Calculated properties

Q: What does r2SCAN+rVV10 give for the reaction O-H* + RuCpEt(CO)2 → O-Ru(C5H5)(CO)2* + C2H6 (RuCpEt(CO)2 = dicarbonyl(cyclopentadienyl)(ethyl)ruthenium) at a full inhibitor layer of (dimethylamino)trimethylsilane (bound by SiMe3(NMe2) + H* → SiC3H9* + C2H7N; 2.8 per nm²), less one molecule per cell, on amorphous SiO2 with 4.1 OH/nm² (1.45 nm² cell) (remark: a spectator ligand has slipped on or left its metal; one patch of a glass that a learned potential made; the slab has a lower form)?
A: The H–C distance between the reacting atoms in the transition state is 1.43 Å, the Ru–O distance between the reacting atoms in the transition state is 2.21 Å, the O–H distance between the reacting atoms in the transition state is 1.20 Å and the Ru–C distance between the reacting atoms in the transition state is 2.32 Å.